DFT results

Co5Ru11 intermetallic (P4/mmm, tetragonal), (1 1 0) face by r²SCAN (remark: perhaps lowered by a distortion) -> γ_surf 2.33 J/m²
strontium chromium molybdenum oxide Sr8Cr7MoO32 (P1, triclinic), (0 1 1) face, without spin polarization by r²SCAN -> γ_surf 0.39 J/m²
(3 1 -3) B2 Na2 Se7 surface (C2/c, monoclinic) by r²SCAN -> γ_surf 0.17 J/m²
AgHgBr3 (P21/m), (100) surface by r2SCAN+D4 -> γ_surf 0.24 J/m²
hafnium tantalum carbide Hf7TaC8 (Fm-3m, cubic), (1 0 0) face by r²SCAN -> γ_surf 1.82 J/m²
Ba4InI3 (P2/c), (100) surface by r2SCAN+rVV10 -> γ_surf 0.38 J/m²
Ta6Nb intermetallic (R-3, rhombohedral), (10-10) face by r2SCAN+rVV10 -> γ_surf 3.02 J/m²
NdSe2 (P21/c), (11-2) surface by r2SCAN+rVV10 -> γ_surf 0.76 J/m²
(0 0 1) Cd1 Cu2 S3 Se1 Sn1 surface (Cm, monoclinic) by r2SCAN+rVV10 -> γ_surf 0.46 J/m²
molybdenum osmium silicide Mo11OsSi24 (P1, triclinic), (0 2 -1) face by r²SCAN -> γ_surf 1.78 J/m²
Li2SnSiS4 (I-42m), (211) surface by r²SCAN -> γ_surf 0.37 J/m²
Ba3Bi2MgO9 (P63/mmc), (11-26) surface by r2SCAN+rVV10 (remark: may be polar) -> γ_surf 1.20 J/m²